* amorphous InGaZnO4 (cooled at 270 K/ps), O atom (bonded to 1 In, 1 Ga and 2 Zn at 1.89 to 2.31 Å), defect-free, quenched sample 7: r²SCAN (remark: such values missed their lab check; a learned potential made the glass) ¹⁷O NMR quadrupolar coupling parameter C_Q -1.60 MHz, electric-field-gradient (EFG) asymmetry η 0.27